DFT results

SnSiC2 in P3m1 by HSE06@PBE -> calculated minimum direct energy gap 2.959 eV
ordered W₀.₅Mo₀.₅O₃ in P2₁/m, monoclinic, +1.5% (001) biaxial strain, out-of-plane dimension fixed by DFT-LDA -> calculated minimum direct energy gap 2.091 eV